DFT results

- Cu1 Li1 S2 Tl2 (Ibam, no. 72): r2SCAN+rVV10 energy above hull 21 meV/atom, cohesive energy 3.41 eV/atom, density 7.23 g/cm³, formation energy with spin-orbit coupling -0.596 eV/atom